DFT results

compound  space group  case  experiment  functional  remark  result
Zr2Co3Al  P63/mmc  -  -  PET-OMat-S (machine-learned potential)  -  bulk modulus K 160 GPa
CuNiRu2  P4/mmm  neutral Cu-on-Ru antisite defect, supercell size: 36 atoms, reference: pure elements  -  optB88-vdW  doubtful: it includes the strain energy of another functional's geometry  formation enthalpy -0.5 eV
Bi2PdLa  -  thin film exposing the (101) face, roughly 8 angstroms thick, using the ordered phase's crystallographic axes, outermost bismuth atoms replaced by lead  -  r2SCAN meta-GGA  -  workfunction 4.2 eV
RhBi2  P21/c  (010) surface, 10.2 Å film  bulk RhBi2 (phase not stated): band gap 0 eV (a metal, no gap)  HSEsol+SOC  -  theoretical electronic band gap 0.0 eV